Simulation summary

SrPbHfTiO6 (Pmmm); DFT (LDA) (remark: doubtful: it includes the strain energy of another functional's geometry); energy of mixing from Sr2HfTiO6 and Pb2HfTiO6 in the P4/mmm structure: -0.697 meV/atom